First-principles data

O vacancy with added Se near the amorphous SiO2/amorphous InGaZnO4 interface, 1.3 angstroms inside the InGaZnO4 (amorphous) from interface 1 by HISS (remark: one site in one model; a metastable level in HSE06; the glass itself may hold the carrier; includes a wider rearrangement of the stack; the same calculation in HSE06 missed its lab check) → transition level above valence band of amorphous InGaZnO4 (+2/+1) 2.94 eV
near-interface C_O in an a-Al2O3/a-InGaZnO4 stack, 0.1 angstroms inside the InGaZnO4 (amorphous) from interface 2 by TASK (remark: one site in one model; one charge is only metastable; the glass itself may hold the carrier; includes a wider rearrangement of the stack; an unsure charge correction; its depth differs with its charge; the same calculation in HSE06 missed its lab check) → transition level above valence band of amorphous InGaZnO4 (+4/+3) 2.75 eV
near-interface Zn_Hf in an a-HfO2/a-InGaZnO4 stack, site in the amorphous HfO2 film, 5.5 Å off interface 2, CN = 7 (O) by TASK (remark: one site in one model; involves a charge at which the stack's own anions bond to each other; the same calculation in HSE06 missed its lab check) → transition level above valence band of amorphous InGaZnO4 (0/-2) 0.73 eV